{"formula": "FeYC2", "sg": "Amm2, No. 38", "xc": "LDA+U", "density of states within about 0.2 eV of the Fermi level [states/eV per atom]": 0.716, "mean Fermi velocity [10⁵ m/s]": 2.163, "spin polarisation near the Fermi level [%]": -11.06, "largest spin moment on one atom [μB]": 0.351}
{"formula": "Sc4RuAu2Ga", "sg": "R-3m", "xc": "r²SCAN", "bulk modulus [GPa]": 115}
{"formula": "NiMn3", "sg": "I4/mmm, No. 139", "xc": "r²SCAN", "density of states within about 0.2 eV of the Fermi level [states/eV per atom]": 0.585, "spin polarisation near the Fermi level [%]": -55.20, "largest spin moment on one atom [μB]": 3.251}
{"formula": "TiNaSe4", "sg": "P21/c, No. 14", "case": "+2% biaxial strain in the (010) plane", "xc": "DSH", "calculated smallest direct gap [eV]": 2.126}
{"formula": "SnZn6SiNF", "sg": "F-43m, No. 216", "xc": "PBEsol", "volume [Å³/atom]": 15.2}
{"formula": "PdMnS2", "sg": "R-3m, No. 166", "xc": "r²SCAN", "remark": "doubtful: it relaxed to a cell whose proportions differ from the given one's by over 8%", "calculated band gap [eV]": 0.00}
{"formula": "ZnLaSi2", "sg": "P21/m, No. 11", "xc": "AM05", "calculated band gap [eV]": 0.00}
{"formula": "TaNb2W4Mo", "sg": "R-3m", "xc": "MACE-MPA-0 (machine-learned potential)", "formation energy [eV/atom]": -0.06}
{"formula": "Nb3VSi2Sn2", "sg": "P-6m2", "xc": "PET-OMat-S (machine-learned potential)", "shear modulus (Hill average) [GPa]": 69.81, "Young's modulus (Hill average) [GPa]": 177.3, "elastic constant C11 [GPa]": 187.7, "elastic constant C12 [GPa]": 87.65, "elastic constant C13 [GPa]": 104.3, "elastic constant C33 [GPa]": 188.9}
{"formula": "Ir3Cu7", "sg": "Cm", "xc": "PBEsol", "density of states within about 0.2 eV of the Fermi level [states/eV per atom]": 0.714}
{"formula": "Sn5ZrN8", "sg": "R-3m, No. 166", "xc": "PET-OMat-S (machine-learned potential)", "volume [Å³/atom]": 13.7}
{"formula": "GaInSSe2", "sg": "P3m1, No. 156", "case": "on the lattice of InSbSSe2", "xc": "HSE12s", "calculated smallest direct gap [eV]": 1.187}
{"formula": "PtCoFe9Mn", "sg": "I4/mmm, No. 139", "case": "I4/mmm order with 0% unlike pairs", "xc": "BEEF-vdW", "magnetic moment [μB/atom]": 2.38}
{"formula": "MoWPt4", "sg": "C2/m", "xc": "PET-MAD-S 1.6 (machine-learned potential)", "remark": "without LO-TO splitting", "highest zone-center phonon [cm-1]": 203}
{"formula": "In2Co", "sg": "Fm-3m, No. 225", "xc": "PET-OMat-S (machine-learned potential)", "formation energy [eV/atom]": 0.09}
{"formula": "PtTiGe", "sg": "P-43m, No. 215", "xc": "PBEsol", "density of states within about 0.4 eV of the Fermi level [states/eV per atom]": 0.585, "energy relative to the F-43m order [meV/atom]": 313.0}